Crystal  Space group  System  Method  Result  expt.
LiNi4O5  C2/m, #12  -  r²SCAN  density 6.12 g cm⁻³; energy above the convex hull of competing phases 21 meV/atom; E_coh 4.74 eV per atom; D(EF) 0.48 per eV per atom  -
KBiP2S6  P21  -  r²SCAN  density 3.33 g cm⁻³; energy above the convex hull of competing phases -17 meV/atom; E_coh 3.39 eV per atom  -
FeB-type TiB  -  -  r²SCAN  density 4.60 g cm⁻³; energy above the convex hull of competing phases -19 meV/atom; E_coh 6.33 eV per atom; D(EF) 0.45 per eV per atom  density 4.565 g/cm³ (X-ray density), cohesive energy 279 kcal/mol, or 6.05 eV per atom (298 K)
Ba2RuO3  Immm  -  r²SCAN  density 6.67 g cm⁻³; energy above the convex hull of competing phases 87 meV/atom; E_coh 5.32 eV per atom  -
LaPdSb  P63/mmc, #194  -  r²SCAN  density 7.95 g cm⁻³; energy above the convex hull of competing phases -95 meV/atom; E_coh 4.79 eV per atom; D(EF) 0.18 per eV per atom  -
Zr5CN4  R-3m  -  PBEsol  density 7.26 g cm⁻³; energy above the convex hull of competing phases 13 meV/atom; D(EF) 0.30 per eV per atom  -
C15 CaNi2  -  -  OFR2  density 5.89 g cm⁻³; D(EF) 1.02 per eV per atom  -
NaSn4Se5  I4/m, #87  -  r2SCAN+rVV10  density 5.75 g cm⁻³; energy above the convex hull of competing phases 18 meV/atom; E_coh 3.45 eV per atom; D(EF) 0.30 per eV per atom  -
Co7GeB16O32  C2, #5  -  r2SCAN+U  density 4.30 g cm⁻³; energy above the convex hull of competing phases 79 meV/atom  -
Ba2InSbSe5  Cmc21, #36  -  r2SCAN+rVV10  density 5.59 g cm⁻³; energy above the convex hull of competing phases -11 meV/atom; E_coh 4.00 eV per atom  Ba2InSbSe5 (orthorhombic): density 5.65 g/cm³ (153 K, calculated from X-ray cell)
HfWO4  P-1  -  r²SCAN  density 10.21 g cm⁻³; energy above the convex hull of competing phases 111 meV/atom; E_coh 7.13 eV per atom  -
Sc3TiN4  Cmmm, #65  -  r²SCAN  density 4.59 g cm⁻³; energy above the convex hull of competing phases 3 meV/atom; E_coh 6.61 eV per atom; D(EF) 0.18 per eV per atom  -
PuNi3-type YNi3  -  -  r²SCAN  density 7.79 g cm⁻³; energy above the convex hull of competing phases -3 meV/atom; E_coh 4.87 eV per atom; D(EF) 0.72 per eV per atom  -
Ta4GeB  P4/mcc, #124  -  r²SCAN  density 14.77 g cm⁻³; energy above the convex hull of competing phases 25 meV/atom; E_coh 7.51 eV per atom; D(EF) 0.35 per eV per atom  -
Hf16Zr16Ni  P4/mmm, #123  treated as non-magnetic  r²SCAN  density 9.73 g cm⁻³; E_coh 5.93 eV per atom; D(EF) 1.214 per eV per atom  -
Ba15Cu32GeO32  I-4m2, #119  -  r²SCAN  density 5.97 g cm⁻³; energy above the convex hull of competing phases 67 meV/atom; E_coh 4.55 eV per atom  -
Sc2Ni2In  P4/mbm, #127  -  PBEsol  density 6.49 g cm⁻³; energy above the convex hull of competing phases 12 meV/atom; D(EF) 0.58 per eV per atom  -
YbPd3B  Pm-3m  -  r²SCAN  density 10.70 g cm⁻³; energy above the convex hull of competing phases 148 meV/atom; E_coh 4.71 eV per atom; D(EF) 1.55 per eV per atom  -
FeZn2  Cmcm, #63  -  r²SCAN  density 7.90 g cm⁻³; energy above the convex hull of competing phases 6 meV/atom; E_coh 2.55 eV per atom; D(EF) 0.31 per eV per atom  -
η-carbide-type Zr4Rh2O  -  -  r²SCAN  density 8.13 g cm⁻³; E_coh 6.57 eV per atom; D(EF) 0.772 per eV per atom  -
FeGa  P6/mmm  -  r²SCAN  density 6.98 g cm⁻³; energy above the convex hull of competing phases -4 meV/atom; E_coh 3.87 eV per atom; D(EF) 0.22 per eV per atom  -
Y6GaS4  Cmcm, #63  -  PBEsol  density 4.99 g cm⁻³; D(EF) 0.54 per eV per atom  -
K4HfSe4  P42/nmc, #137  -  r2SCAN+rVV10  density 3.53 g cm⁻³; energy above the convex hull of competing phases 6 meV/atom; E_coh 3.85 eV per atom  -
SmCrTeO6  P-31c, #163  -  r2SCAN+U  density 6.17 g cm⁻³; energy above the convex hull of competing phases -15 meV/atom  -
Ba2CaCu2HgO6  P4/mmm  -  r²SCAN  density 6.41 g cm⁻³; energy above the convex hull of competing phases 0 meV/atom; E_coh 4.51 eV per atom  -
Ta5W3  Im-3m, #229  treated as non-magnetic  r2SCAN+rVV10  density 17.87 g cm⁻³; E_coh 8.42 eV per atom; D(EF) 0.914 per eV per atom  -
cementite-type Co3C  -  -  r²SCAN  density 8.69 g cm⁻³; energy above the convex hull of competing phases 234 meV/atom; E_coh 5.21 eV per atom; D(EF) 0.82 per eV per atom  density 8.4 g/cm³
HfMoN  P4/nmm, #129  -  r2SCAN+rVV10  density 12.23 g cm⁻³; energy above the convex hull of competing phases 36 meV/atom; E_coh 7.16 eV per atom; D(EF) 0.35 per eV per atom  -
hematite (Fe2O3)  -  -  r2SCAN+rVV10  density 5.36 g cm⁻³; E_coh 5.41 eV per atom  density 5.26 g/cm³ (hematite, from specific gravity), cohesive energy 4.9479 eV per atom (hexagonal, 0 K)
Mg2GeO4  Fd-3m, #227  -  r2SCAN+U  density 4.39 g cm⁻³; energy above the convex hull of competing phases -18 meV/atom  density 4.389 g/cm³ (spinel, single crystal, 298 K)
SrLuCuS3  Cmcm, #63  -  r2SCAN+rVV10  density 5.62 g cm⁻³; energy above the convex hull of competing phases -51 meV/atom; E_coh 5.24 eV per atom  -
Ba2Zn(PO4)2  C2/m, #12  -  r²SCAN  density 4.18 g cm⁻³; energy above the convex hull of competing phases 37 meV/atom; E_coh 5.49 eV per atom  -